With PET-OMat-S (machine-learned potential), we obtain for Pd₂SiGe [P2₁/c] ((2+2) SL) a heat of formation of -0.49 eV atom⁻¹.
With GGA-PBEsol, we obtain for BiBa₄Sb [P4/mmm] ((2+2) SL) a mean atomic volume of 41.8 Å3/atom.
Calculations on a sheet of SnS2 (two layers, parallel, S over a deeper S) with HSE yield a computed bandgap of 2.33 eV.
Calculations on a nanosheet of vanadium disulfide (bilayer, 180° twist, S above a hollow site) with rSCAN yield a magnetic moment of 0.31 μB/atom.
Calculations on AlScCu₂O₄ [P-3m1] ((1+1) SL) with MACE-MPA-0 (machine-learned potential) yield a Hill-averaged shear modulus GH of 49.47 GPa, an aggregate Young's modulus Y (VRH) of 132.3 GPa, a highest Γ-point phonon frequency of the simulation cell of 727.3 cm⁻¹, a ν_VRH of 0.337, a longitudinal sound velocity vl (polycrystalline) of 6.587 km/s and a S-wave velocity of the polycrystalline material of 3.263 km/s.
Calculations on Mg₂SSe [Pmc2₁] with HSE06@PBE yield a computed bandgap of 3.83 eV.
With GGA-PBE, we obtain for GaAlIn₂PAs₃ [R3m] ((1+1) SL) a volumetric mass density of 4.695 g/cm³, a mean nearest-neighbor separation of 2.516 angstrom, a lattice constant a of 4.168 angstrom, a cell parameter along the c axis of 41.06 angstrom, an average distance d_avg from Ga to the 4 nearest atoms of 2.519 angstrom and an average distance d_avg from Al to the 4 nearest atoms of 2.490 angstrom.
With GGA-PBEsol, we obtain for InGaPAs [Pmm2] (1 + 1 superlattice) a mean atomic volume of 23.9 Å3/atom.
With GFN1-xTB (tight binding), we obtain for Mo₂S₃Se [P3m1] (remark: doubtful: it relaxed to a cell whose proportions differ from the given one's by over 8%) a harmonic average of the effective mass of holes over crystal directions of 1.216 mₑ.
With GGA-PBE, we obtain for Fe₂Ru₂NbTaSc₂ [Pma2] ((2+2) SL) (remark: doubtful: it includes the strain energy of another functional's geometry) a heat of formation of -0.36 eV atom⁻¹.
With PET-OMAD-S (machine-learned potential), we obtain for Pb₂GeSn [P-4m2] a heat of formation of 0.22 eV atom⁻¹.
Calculations on BiMg₂Li₂As [P2₁/m] ((2+2) SL) with PET-OMat-S (machine-learned potential) yield a mean atomic volume of 20.4 Å3/atom.
With GGA-PBEsol, we obtain for Au₂AgNaO₂ [Cmme] ((1+1) SL) (remark: doubtful) a harmonic average of the effective mass of holes over crystal directions of 0.660 mₑ.
With PBE+D3(BJ), we obtain for a nanosheet of cadmium iodide (bilayer, parallel stacking, I over I) a lattice constant a of 4.235 angstrom, a mean nearest-neighbor separation of 3.003 angstrom, a thickness d from the bottommost to the topmost atom of 11.10 angstrom and a distance between the centres of the two layers of 7.612 angstrom.
Calculations on TiZr [P-6m2] ((3+3) SL) with GGA-PBEsol yield a mean atomic volume of 19.5 Å3/atom.
Calculations on Cr₂VNbTi₂N₆ [P-3m1] ((2+2) SL) with DFT-LDA yield a mean atomic volume of 8.9 Å3/atom.